DFT results

wurtzite CSi, boron on the carbon site (B$_{\mathrm{C}}$) by r2SCAN with HSE06 band edges → full width at half maximum of the emission band at 300 K for electron capture at charge 0 0.35 eV
AlSe$_{3}$Si [P-31m], nitrogen on the selenium site (N$_{\mathrm{Se}}$) by r2SCAN+rVV10 with HSE06 band edges → full width at half maximum of the emission band at 300 K for electron capture at charge 0 0.36 eV
Ba$_{5}$O$_{9}$Pt$_{2}$ [P321], oxygen vacancy (V$_{\mathrm{O}}$), 6g site at (0.18, 0.49, 0.47) by r2SCAN with HSE06 band edges (remark: further charges may be stable) → full width at half maximum of the emission band at 300 K for electron capture at charge +1 0.47 eV
P$_{2}$S$_{6}$Zn [C2/c], arsenic on the sulfur site (As$_{\mathrm{S}}$), Wyck. 8f, x/a = 0.15, y/b = 0.44, z/c = 0.58 by r2SCAN with HSE06 band edges → full width at half maximum of the emission band at 300 K for electron capture at charge 0 0.38 eV